DFT results

Ga4NAs3 in Cm, No. 8, [010], [100] shear strain component = +0.75% by MS0 => density of states within about 0.2 eV of the Fermi level 0.034 states/eV per atom